First-principles data

Formula  Space group  System  Functional  Maximum host-atom displacement [Å]
Sn₂SiGe₃  P3m1  neutral interstitial germanium (Geᵢ), supercell size: 24 atoms  PBEsol  1.846
In₂GaAl₂P₅  I4̄m2  neutral interstitial phosphorus (Pᵢ), supercell size: 30 atoms  PBEsol  1.165
InC  Fm3̄m  neutral interstitial indium (Inᵢ), supercell size: 32 atoms  r2SCAN  0.563
InScO₃  P6₃/mmc  neutral interstitial oxygen (Oᵢ), supercell size: 30 atoms  PBE  0.662
barium metatitanate  Pm  neutral interstitial hydrogen atom (Hᵢ), supercell size: 30 atoms  PBEsol  0.260
dialuminum trisulfide  R3̄c  neutral interstitial fluorine atom (Fᵢ), supercell size: 30 atoms  PBEsol  0.603
SrRh2  Fd-3m  neutral C interstitial, 24-atom cell  r2SCAN  0.212
rutile iridium(IV) oxide  -  neutral interstitial oxygen (Oᵢ), supercell size: 24 atoms  PBEsol  0.601
Pb2Mg3As2O2  I4/mmm  neutral Mg interstitial, 36-atom cell  PBEsol  1.218
Ba2ZrTiO6  P4mm  neutral H interstitial, 30-atom cell  PBE  0.425
face-centered cubic elemental magnesium  -  neutral interstitial nitrogen atom (Nᵢ), supercell size: 27 atoms  PBEsol  0.071
GeSi₄  C2  neutral interstitial oxygen atom (Oᵢ), supercell size: 30 atoms  PBEsol  0.421
zinc-blende ZrC  F-43m  neutral O interstitial, 32-atom cell  r2SCAN  0.139
lanthanum orthotantalate  C2/c  neutral interstitial lithium atom (Liᵢ), supercell size: 24 atoms  PBEsol  0.204
Co₄NiSi₁₀  C2/m  neutral interstitial silicon (Siᵢ), supercell size: 45 atoms  PBE  2.056
Al₄As₃P  P4̄3m  neutral interstitial hydrogen atom (Hᵢ), supercell size: 32 atoms  r2SCAN  0.498
HfSnGe₂O₈  C2  neutral interstitial hydrogen atom (Hᵢ), supercell size: 24 atoms  r2SCAN  0.265
La₄Se₃O₄  Amm2  neutral selenium vacancy (VSe) (5-fold site), supercell size: 33 atoms  PBEsol  1.317
Mg₅ZnO₆  Cm  neutral interstitial lithium atom (Liᵢ), supercell size: 36 atoms  PBEsol  0.189
Si₄C₃Ge  P4̄m2  neutral carbon antisite on the silicon site (CSi) (next to 2 C), supercell size: 32 atoms  PBEsol  0.494
sodium manganese(III) oxide  P2/c  neutral interstitial oxygen (Oᵢ), supercell size: 32 atoms  PBE  0.712
Pb₂HfTiO₆  I4mm  neutral interstitial hydrogen atom (Hᵢ), supercell size: 30 atoms  PBE  0.283
TiHfCN  R3m  neutral O interstitial, 28-atom cell  r2SCAN  0.305
CsRbPdCl₆  F4̄3m  neutral interstitial copper atom (Cuᵢ), supercell size: 36 atoms  r2SCAN  0.503